{"compound": "Ba₆Sn₂N", "space_group": "P2₁/c, monoclinic", "method": "r²SCAN", "hole mass (at 2° from a) [m_e]": 0.22, "hole mass (at 2° from the normal to the ab plane) [m_e]": 0.52}
{"compound": "Fe₃(AsO₄)₂(O₂)₄", "space_group": "P-1, triclinic", "method": "r2SCAN+U", "hole mass (along b) [m_e]": 2.9, "hole mass (at 5° from the normal to the bc plane) [m_e]": 23}